Computed values

When orthorhombic La3Al7 [No. 63] is calculated with r2SCAN, the magnetic moment is 0.00 μB/atom.
We ran PBEsol on monoclinic YFeCuGe2 [No. 11] (remark: the magnetic order is undecided) and found that its magnetic moment is 0.00 μB/atom.
When SiTeS [Cc] is calculated with r2SCAN+rVV10, the magnetic moment is 0.00 μB/atom.
We ran HSE06+D3 on PtWCl6 [P-1] and found that its magnetic moment is 0.00 μB/atom.